Na7S2Cl3 (space group No. 156) was studied in r2SCAN+rVV10, where its static dielectric constant equals 5.6.
Within r2SCAN meta-GGA, beta-LiAsSe2 is found to have a static dielectric constant of 15.4.
Cs2S2O3·H2O (space group No. 12) was studied in r2SCAN+rVV10, where its static dielectric constant equals 6.0.
Within r2SCAN meta-GGA, TlPd2S3 (space group No. 166) is found to have a static dielectric constant of 20.2.
NaSrB5O9 (space group P1) was studied in r2SCAN+rVV10, where its static dielectric constant equals 5.7.
PdGeS (space group No. 198) was studied in r2SCAN meta-GGA, where its static dielectric constant equals 34.2.
ordered Sn0.5Ge0.5Te (space group No. 160) was studied in r2SCAN+rVV10, where its static dielectric constant equals 160.5.
Within r2SCAN+rVV10, NaTlO (space group No. 166) is found to have a static dielectric constant of 16.3.
CsLuCdTe3 (space group No. 63) was studied in r2SCAN meta-GGA, where its static dielectric constant equals 12.4.
Within r2SCAN meta-GGA, NaInO2 (space group No. 166) is found to have a static dielectric constant of 9.8.
Within r2SCAN meta-GGA, BaHBO2 (space group P21/c) is found to have a static dielectric constant of 8.6.
LiHgB3O6 (space group P21/c) was studied in r2SCAN meta-GGA, where its static dielectric constant equals 5.2.
Lu2O2(CO3) (space group Cmcm) was studied in r2SCAN meta-GGA, where its static dielectric constant equals 12.5.
Within r2SCAN meta-GGA, ordered K0.5Na0.5B5C (space group No. 87) is found to have a static dielectric constant of 7.7.
Within r2SCAN meta-GGA, PtSnS (space group Pca21) is found to have a static dielectric constant of 23.3.
SbBO4 (space group No. 141) was studied in r2SCAN meta-GGA, where its static dielectric constant equals 11.9.
Within r2SCAN+rVV10, ThCu2P2 (space group No. 164) is found to have a static dielectric constant of 29.8.
NaBaLaCl6 (space group P3) was studied in r2SCAN+rVV10, where its static dielectric constant equals 8.8.
double perovskite Cs2AgInF6 (space group Fm-3m) was studied in HSE06 hybrid DFT, where its static dielectric constant equals 9.6.
Within r2SCAN+D4, Ga3AsO6 (space group No. 147) is found to have a static dielectric constant of 9.8.
Within r2SCAN meta-GGA, CaCd(SeCN)4 (space group No. 2) is found to have a static dielectric constant of 8.4.
Within r2SCAN+rVV10, BeP2O6 (space group No. 88) is found to have a static dielectric constant of 4.0.
Within r2SCAN meta-GGA, CsGaO2 (space group No. 122) is found to have a static dielectric constant of 11.1.
KNbSe2 (space group No. 187) was studied in r2SCAN+rVV10, where its static dielectric constant equals 12.8.